zinc silicate (Zn2SiO4) (R-3) was studied in an independent-particle absorption spectrum (r2SCAN, shifted to HSE06's gap), where its calculated optical absorption edge minus bandgap equals 0.35 eV, its Δn at 589 nm equals 0.020 and its refractive index n (λ = 589 nm) equals 1.69. Experimentally, it has a size of the birefringence of 0.03 (willemite, at 589 nm) and a refractive index of 1.72.
Within an independent-particle absorption spectrum (r2SCAN, shifted to HSE06's gap), ordered Sc0.25Al0.75N (Pmn21) is found to have a calculated optical absorption edge minus bandgap of 0.27 eV, a Δn at 589 nm of 0.018 and a refractive index n (λ = 589 nm) of 2.17.
ZrVO4 (P2/c) (gap: HSE06, wavelength: 193, thickness: 500) was studied in an independent-particle absorption spectrum (r2SCAN, shifted to HSE06's gap), where its calculated optical absorption edge minus bandgap equals 0.10 eV, its refractive index n (λ = 193 nm) equals 2.68 and its Δn at 193 nm equals 0.338.
Within an independent-particle absorption spectrum (r2SCAN, shifted to HSE06's gap), Mg2OsH6 (Fm-3m) is found to have a calculated optical absorption edge minus bandgap of 0.61 eV, a Δn at 589 nm of 0.000 and a refractive index n (λ = 589 nm) of 2.23.
orthorhombic silver aluminate (gap: HSE06, wavelength: 589, thickness: 500) was studied in an independent-particle absorption spectrum (r2SCAN, shifted to HSE06's gap), where its calculated optical absorption edge minus bandgap equals 0.47 eV, its refractive index n (λ = 589 nm) equals 1.94 and its Δn at 589 nm equals 0.012.
Ag2CdSiTe4 (I-42m) was studied in an independent-particle absorption spectrum (r2SCAN, shifted to HSE06's gap), where its calculated optical absorption edge minus bandgap equals 0.09 eV, its Δn at 589 nm equals 0.087 and its refractive index n (λ = 589 nm) equals 3.46.
Within an independent-particle absorption spectrum (r2SCAN, shifted to HSE06's gap), Y3VO6 (Ibca) is found to have a calculated optical absorption edge minus bandgap of 0.22 eV, a Δn at 589 nm of 0.012 and a refractive index n (λ = 589 nm) of 1.94.
Within an independent-particle absorption spectrum (r2SCAN, shifted to HSE06's gap), stibioclaudetite (SbAsO3) is found to have a calculated optical absorption edge minus bandgap of 0.12 eV, a Δn at 589 nm of 0.088 and a refractive index n (λ = 589 nm) of 2.14.
Within an independent-particle absorption spectrum (r2SCAN, shifted to r2SCAN+rVV10's gap), DyAlCO (P63mc) (gap: own, wavelength: 589, thickness: 500) (remark: 4f levels left out) is found to have a calculated optical absorption edge minus bandgap of 0.83 eV, a refractive index n (λ = 589 nm) of 2.97 and a Δn at 589 nm of 0.386.
Within an independent-particle absorption spectrum (r2SCAN, shifted to HSE06's gap), orthorhombic CaHfO3 (Pnma) is found to have a calculated optical absorption edge minus bandgap of 0.13 eV, a Δn at 589 nm of 0.016 and a refractive index n (λ = 589 nm) of 1.99.
CaMg2H6 (P4/mmm) was studied in an independent-particle absorption spectrum (r2SCAN+rVV10, shifted to HSE06's gap), where its calculated optical absorption edge minus bandgap equals 0.09 eV, its Δn at 589 nm equals 0.066 and its refractive index n (λ = 589 nm) equals 1.90.
Within r²SCAN, Li2GeTe3 (Cmc21) (gap: own, wavelength: 589, thickness: 500) is found to have a calculated optical absorption edge minus bandgap of 0.53 eV, a calculated EP at the smallest direct gap of 0.05 eV, a refractive index n (λ = 589 nm) of 3.35 and a Δn at 589 nm of 0.717.